DFT results

Calculations on CeHf3O8 (P-1) with HSE06 hybrid DFT yield a computed least direct gap of 3.94 eV, a computed band gap with spin-orbit coupling of 3.83 eV and a computed least direct gap with spin-orbit coupling of 3.84 eV. With HSE06 hybrid DFT, we obtain for K2NbBrCl6 (P1) a computed least direct gap of 1.66 eV and a computed band gap with spin-orbit coupling of 1.58 eV. Calculations on KAlH2 (Cmcm) with HSE06 hybrid DFT yield a computed least direct gap of 1.77 eV and a computed band gap with spin-orbit coupling of 1.77 eV. With HSE06 hybrid DFT, we obtain for Sr11Cd6Sb12 (C2/m) a computed least direct gap of 0.80 eV, a computed band gap with spin-orbit coupling of 0.63 eV and a computed least direct gap with spin-orbit coupling of 0.65 eV. Calculations on CsAgPuCl6 (P-31c) with r²SCAN+U yield a computed least direct gap of 0.75 eV and a computed band gap with spin-orbit coupling of 0.82 eV. With GW (G₀W₀@r²SCAN), we obtain for Pr3SbO7 (Cmcm) (remark: 4f levels left out) a computed least direct gap of 5.34 eV, a quasiparticle weight at valence top of 0.77, a quasiparticle weight at conduction bottom of 0.83, a computed band gap with spin-orbit coupling of 5.05 eV and a computed least direct gap with spin-orbit coupling of 5.32 eV. Calculations on Cs2KAgO2 (Pnnm, #58) with HSE06 hybrid DFT yield a computed least direct gap of 3.34 eV and a computed band gap with spin-orbit coupling of 3.10 eV. With HSE06 hybrid DFT, we obtain for Li2Ba2Pb7(P4O13)2(P2O7)2 (P-1) a computed least direct gap of 5.45 eV, a computed band gap with spin-orbit coupling of 5.00 eV and a computed least direct gap with spin-orbit coupling of 5.00 eV. Calculations on Ag6TeS2 (C2/c, #15) with HSE06 hybrid DFT yield a computed least direct gap of 1.06 eV, a computed band gap with spin-orbit coupling of 0.90 eV and a computed least direct gap with spin-orbit coupling of 1.01 eV. Calculations on Li3AgU2Te6 (C2/m) with HSE06 hybrid DFT yield a computed least direct gap of 1.35 eV. With HSE06 hybrid DFT, we obtain for CdS (P42/mnm, #136) a computed least direct gap of 2.33 eV and a computed band gap with spin-orbit coupling of 2.31 eV. As measured, CdS (phase not stated) has a band gap of 2.5 eV (macroscopic crystal). As measured, CdS (wurtzite, P63mc) has a band gap of 2.5 eV. With HSE06 hybrid DFT, we obtain for Cs4Mg3H10 (Cmce, #64) a computed least direct gap of 4.41 eV and a computed band gap with spin-orbit coupling of 4.27 eV. Calculations on C30H22 (P-1, #2) with HSE06 hybrid DFT yield a computed least direct gap of 4.07 eV and a computed band gap with spin-orbit coupling of 3.95 eV. With HSE06 hybrid DFT, we obtain for C12H12MnN10O2 (P21/c, #14) a computed least direct gap of 3.17 eV. With HSE06 hybrid DFT, we obtain for Li4PtGaO6 (C2) a computed least direct gap of 0.33 eV. Calculations on LiNd6O4(BO3)3F2 (C2/c) with HSE06 hybrid DFT (remark: 4f levels left out) yield a computed least direct gap of 6.04 eV. Calculations on ZrMoO4 (I41/amd, #141) with HSE06 hybrid DFT yield a computed least direct gap of 3.48 eV. With HSE06 hybrid DFT, we obtain for KCuCrCl6 (C2) a computed least direct gap of 2.86 eV. Calculations on C12H13N3O4S (P-1) with HSE06 hybrid DFT yield a computed least direct gap of 2.15 eV and a computed band gap with spin-orbit coupling of 2.06 eV. Calculations on C8H24MnN2Se10Sn4 (I-4, #82) with HSE06 hybrid DFT yield a computed least direct gap of 2.12 eV and a computed band gap with spin-orbit coupling of 2.12 eV. With HSE06 hybrid DFT, we obtain for AcOI (P4/nmm, #129) a computed least direct gap of 4.81 eV, a computed band gap with spin-orbit coupling of 4.42 eV and a computed least direct gap with spin-orbit coupling of 4.42 eV. With r²SCAN+U, we obtain for NiP4O12 (C2/c) a computed least direct gap of 0.93 eV. Calculations on Cs2PbTa2O7 (Imm2, #44) with r2SCAN meta-GGA yield a computed least direct gap of 3.88 eV and a computed band gap with spin-orbit coupling of 3.24 eV. With HSE06 hybrid DFT, we obtain for CsMn5S8 (P1, #1) a computed least direct gap of 1.06 eV.